Simulation summary

A hydroxyl's O at interstitial H (charge +1) in amorphous mixed oxide of indium, gallium and zinc in the atomic proportions 5:1:6 was studied in LAK with a full core hole on r2SCAN geometries (remark: such values missed their lab check; a learned potential made the glass; some sites aren't minima in HSE06; some sites include a lasting rearrangement of the glass), where its chemical shift of the O K-edge NEXAFS onset from the same atom's defect-free value, mean across the 11 sites with 2 In and 1 Zn in the first coordination shell equals 1.91 eV, its O K-edge XAS onset shift versus the same atom in the defect-free cell, averaged over 7 sites with 3 In neighbours equals 2.08 eV, its chemical shift of the O K-edge NEXAFS onset from the same atom's defect-free value, mean across the 8 sites with 1 In and 2 Zn in the first coordination shell equals 1.93 eV, its O K-edge absorption centroid shift relative to the same atom without the defect, averaged over 30 sites equals 0.96 eV, its change in centroid energy of an atom's O K-edge absorption on introducing the defect, lowest of 30 sites equals 0.62 eV and its ΔE_centroid (O K-edge XAS, same atom with defect minus without, max over 30 sites) equals 1.61 eV. The complex formed by a carbon dopant on a nitrogen site and a carbon dopant on a nitrogen site in aluminum nitride (charge +1, spin 1/2, about Cs symmetry, nucleus: Al with 4 N at 1.88 to 1.90 Å, 4.92 Å from the atom with the most spin, mean of 2 alike) was studied in r2SCAN on HSE06 geometries (remark: this charge is never the stable one; the isotropic part lacks core polarization), where its ²⁷Al isotropic hyperfine coupling constant equals 5.42 MHz and its ²⁷Al anisotropic hyperfine constant b (A∥ = a + 2b) equals 0.74 MHz.